iron iridium silicide (Fe3IrSi4) in R3
functional: LAK
remark: doubtful: it includes the strain energy of another functional's geometry
formation energy: -0.14 eV/atom

In3AlN2As2 in Pmm2
functional: HSE06 hybrid DFT
remark: doubtful: it includes the strain energy of another functional's geometry
formation energy: -0.10 eV/atom

ordered Mg0.25Zn0.75Pt in I4/mmm
functional: DFT-LDA
remark: doubtful: it includes the strain energy of another functional's geometry
formation energy: -0.64 eV/atom

yttrium arsenide (Y2As) in P4/nmm
functional: DFT (PBEsol)
formation energy: -0.99 eV/atom

titanium platinum sulfide (TiPtS4) in P-3m1
functional: DFT (PBEsol)
remark: doubtful: it includes the strain energy of another functional's geometry
formation energy: -0.96 eV/atom

zirconium tantalum carbide (ZrTa7C4) in Pm
functional: HSE06 hybrid DFT
formation energy: -0.74 eV/atom

Li-Nb-Ir-Al compound LiNbIrAl in F-43m
functional: MS2
formation energy: -0.64 eV/atom

B2 ZnO
functional: revTPSS
formation energy: -0.83 eV/atom
measured: ZnO (wurtzite, P63mc): formation enthalpy = -1.803 eV/atom